DFT results

GaSe(1L)/Al2Se3(1L) stack (polar Al2Se3, α-In2Se3 prototype), 1×1 on 1×1 cells, the polar layer strained to fit, the polar layer's dipole away from GaSe, which lies on its sixfold side / rev-vdW-DF2 with spin-orbit coupling (remark: not checked against measurements) / ΔEv (GaSe edge minus polar-layer edge): 0.770 eV / GaSe VBM vs. vacuum below the polar layer: -4.151 eV / CBM of GaSe relative to the CBM of the polar layer: 0.854 eV / conduction-band minimum (CBM) energy of GaSe, with the vacuum level below the polar layer set to zero: -2.409 eV